Computed values

With PBEsol at r2SCAN's lattice, we obtain for the Fᵢ–Oᵢ complex in c-Si (charge -1, Cs symmetry, local vibrational mode: the highest of 2, an asymmetric Si-O-Si stretch) a harmonic vibrational frequency (64-site supercell, single k-point) of 955 cm-1.

With DFT-PBEsol, we obtain for the band of the skeletal bend at N bonded to two C and Mo (mixed with the skeletal bend at Mo bonded to three N and O; one mode per cell) at the reacting site after the step O-H* + Mo(NtBu)2(NMe2)2 → O-Mo(NtBu)2(NMe2)* + HNMe2 on (101) surface of α-cristobalite SiO₂ with 4.9 Q³ silanols/nm² (simulation cell of 1.6 nm²) (remark: such values missed their lab check in r2SCAN+rVV10; the product may have lower forms) a ν̃_harm of 321 cm-1.